crystal; symmetry; functional; bulk modulus [GPa]
RuAg; P4/mmm; DFT (PBEsol); 206
MgZrPdGa; F-43m, cubic; PET-OMat-S (machine-learned potential); 101
CuGaGe₂O₆; R3, rhombohedral; SevenNet-l3i5 (machine-learned potential); 144
KAgZrF₆; P312, trigonal; HSE12+SOC; 21
LiHgBiF6; P3; DFT (PBEsol); 71
Sr₃AsBr₃; Pm-3m, cubic; DFT (PBEsol); 33
Li2Ba2ZrSeS4; C2/m; DFT (PBEsol); 44
BaPtZn₂Sn; I4mm, tetragonal; DFT (PBEsol); 70
Ti5WIn2; I4/mmm; DFT (PBEsol); 129
CGe13; I-4m2; PET-OMat-S (machine-learned potential); 62
silver aluminium telluride; P-4m2, tetragonal; DFT (PBEsol); 50
RbNaPtF₆; P312, trigonal; DFT (PBEsol); 22
MoNi₃; P6₃/mmc, hexagonal; DFT (PBEsol); 255
Y₃Ir₂CuAl₃; P-62m, hexagonal; DFT (PBEsol); 116
GeSi₅; P3m1, trigonal; PET-OMAD-S (machine-learned potential); 84
GaAl₂Sb₃; Imm2, orthorhombic; DFT (r2SCAN); 55
CdHg3Zn4Te8; P3m1; PET-OMat-S+D3(BJ) (machine-learned potential); 43
LaZnSi; P6₃/mmc, hexagonal; HISS; 83
Ag₂HgGeSSe₃; Cm, monoclinic; PET-OMAD-S (machine-learned potential); 53
TaRuIrCo; Pmmm; SevenNet-l3i5 (machine-learned potential); 273
Hf₃ScTi₄Sb₄; I4mm, tetragonal; MACE-MPA-0 (machine-learned potential); 116
magnesium indium selenide; P-42m, tetragonal; DFT (r2SCAN); 35
BeHgS₂; I-42d, tetragonal; MACE-MPA-0 (machine-learned potential); 64
Ta₂PtCu₃; R-3m, rhombohedral; EAM (force field); 168